Simulation summary

| Crystal | Space group | System | Functional | Remark | Result |
|---|---|---|---|---|---|
| (0001) face of wurtzite-structure ZnO after hydroxylation, carrying 5.6 OH bridges per nm² | - | surface Zn atom (bonded to 4 O; 1.3 Å below the adsorbate-free surface's top heavy atom) beside the adsorbed product of the step OH* + HCOOH → O2CH* + H2O, coverage = 0.92/nm2 | r2SCAN on r2SCAN+rVV10 geometries | the slab has an unscreened polarization field; the product may have lower forms | ground-state QTAIM charge of Zn 1.29 e; Zn Bader charge (core-hole state, incl. hole charge) 1.85 e |
| VN | P-6m2 | Zn migration by the interstitial mechanism | r²SCAN | - | q_Bader(Zn) at the transition state 0.71 e; magnetic moment of Zn at the transition state 0.01 μ_B; relaxation volume at the saddle point 19.2 Å³; minimum Zn-N distance at the transition state 1.80 angstrom; minimum Zn-V distance at the transition state 2.05 angstrom |
| monoclinic gallium(III) oxide | - | S(O)-Zn(Ga) pair, charge -1, on the O site with 3 Ga at 1.84 to 1.94 Å and the Ga site with 4 O at 1.84 to 1.87 Å, atom: Zn with 3 O at 1.89 to 1.93 Å and 1 S at 2.21 Å, part of the defect | r²SCAN | - | Zn Bader charge q (ground state) 1.22 e |
| zinc-blende ZnS | F-43m | Vac(S)-Vac(S) pair, defect charge of -2 | r²SCAN | the vacancy's electrons may be shared out unevenly | Bader partial charge q on one zinc atom lying 1.0 Å from the defect center 0.33 e; q_Bader(Zn) averaged over 2 atoms 2.2 Å from the defect center 0.60 e; q_Bader(Zn) averaged over 2 atoms 2.7 Å from the defect center 0.62 e; q_Bader(S) averaged over 2 atoms 3.0 Å from the defect center -0.94 e; Bader partial charge q on one sulfur atom lying 3.2 Å from the defect center -0.94 e; Bader partial charge q on one sulfur atom lying 3.4 Å from the defect center -0.96 e |